Computed values

crystal, system, theory, remark, "lasting energy change (of the relaxed slab and whatever left it, at rest, over the untouched slab and the free projectile) [eV]"
fluorine-terminated silicon (100) in the 2×1 reconstruction (one F at each end of every dimer), "one impact of a neutral 50 eV Ar atom, at normal incidence onto a 0 K slab, aimed 0.1 Å from the highest Si, flight line 0.59 Å from F (height 1.5 Å above the top) and 0.10 Å from Si (at the top)", RPBE on r2SCAN geometries, "not checked against measurements; one trajectory, not a mean", 3.75